First-principles data

With HSE06 on r2SCAN geometries, we obtain for an O atom (bonded to 2 In and 2 Ga; to 2 In and 1 Ga without the defect; 3.88 Å from the defect) at an O vacancy holding one H (charge -1; as H on metal; the missing O was bonded to 1 Ga and 2 Zn; nearest metals Zn at 1.3 Å, Zn at 1.6 Å, Ga at 1.7 Å, In at 3.1 Å and Zn at 3.5 Å) in underdense amorphous InGaZnO4 of density 5.24 g/cm³ (remark: such values missed their lab check; a learned potential made the glass; metals trap two of the electrons, and in HSE06 such forms are almost never as stable as charge +1) a quadrupole coupling C_Q of ¹⁷O of 3.72 MHz.